Computed values

[PBEsol] CoAlF6 (R-3): average volume per atom = 11.5 Å³/atom
[mBEEF] half-Heusler TiPtGe: average volume per atom = 17.2 Å³/atom
[PBEsol] TaNi2Ag (P4/mmm), on the lattice of VNi2Ag (remark: doubtful): average Fermi velocity = 4.206 10⁵ m/s
[vdW-DF3-opt1] InAl3N2As2 (P3m1), at 20 GPa: average volume per atom = 15.1 Å³/atom